{"formula": "ordered Mg₃PdAl₀.₅Ga₀.₅", "sg": "Pmm2", "xc": "r2SCAN", "remark": "doubtful: the cell and its end members may not have kept one structure", "Mg₃PdGa–Mg₃PdAl mixing energy (Pmmn endmembers as reference) [meV/atom]": 1.286}